SevenNet-l3i5 (machine-learned potential) predicts that LaIrRhSb2 (space group P4/nmm) (remark: without LO-TO splitting) has a highest optical phonon frequency at Γ of 191 1/cm.